{"compound": "B2 VRu", "method": "DFT-PBEsol", "elastic constant C44 [GPa]": 109.0}
{"compound": "MgZn2O3", "space_group": "P3m1, #156", "system": "(10-10) biaxial strain, ε = +3%", "method": "DFT (LDA)", "volume [Å³ per atom]": 11.8}
{"compound": "Cd2Mn2SeTe3", "space_group": "P3m1, #156", "system": "+0.5% axial strain in the [1-100] direction", "method": "DFT-PBE", "lattice constant a [Å]": 4.169, "lattice constant c [Å]": 13.66, "density [g/cm³]": 6.456, "mean distance to the nearest neighbour [Å]": 2.889, "shortest distance from Mn to its first shell of neighbours [Å]": 2.778, "longest distance from Mn to its first shell of neighbours [Å]": 3.510}
{"compound": "ordered Hf0.5Ti0.5O2", "space_group": "P2_1, #4", "system": "-1% axial strain in the [100] direction", "method": "PET-MAD-S 1.6+D3(BJ) (machine-learned potential)", "volume [Å³ per atom]": 10.5}
{"compound": "CdBe4STe4", "space_group": "Imm2, #44", "method": "DFT-PBEsol", "energy of formation [eV per atom]": -0.33}
{"compound": "CsNi4F13", "space_group": "I-4", "method": "PBE+U", "net moment [μB per atom]": 0.00}
{"compound": "Mn6InGaN2", "space_group": "P4/mmm, #123", "system": "(001) biaxial strain, ε = -3%", "method": "DFT-PBEsol", "density of states within about 0.2 eV of the Fermi level [states/eV per atom]": 0.719, "spin polarisation near the Fermi level [%]": -32.69, "largest spin moment on one atom [μB]": 2.276, "energy relative to the unstrained cell [meV/atom]": 33.74, "mean in-plane stress, positive in tension [GPa]": -17.85}
{"compound": "Al2ZnO4", "space_group": "R3m", "method": "DFT-PBE", "density [g/cm³]": 4.316, "mean distance to the nearest neighbour [Å]": 1.914, "lattice constant a [Å]": 3.082, "lattice constant c [Å]": 25.72, "mean distance from the Al site to its first shell of neighbours [Å]": 1.936, "observed": "Al2ZnO4 (gahnite, Fd-3m): density = 4.6 g/cm³ (specific gravity)"}
{"compound": "Ta2O5", "space_group": "Cmmm, #65", "method": "DFT (r2SCAN)", "remark": "doubtful", "mean electron mass [electron masses]": 0.44}
{"compound": "ScAuGa", "space_group": "P63mc", "method": "DFT-PBEsol", "density of states within about 0.2 eV of the Fermi level [states/eV per atom]": 0.682}
{"compound": "ordered AlSe0.5S0.5", "space_group": "P-6m2, #187", "method": "DFT (LDA)", "theoretical smallest direct gap [eV]": 2.200}
{"compound": "GeNiSi", "space_group": "F-43m, #216", "method": "DFT-PBEsol", "bulk modulus [GPa]": 138}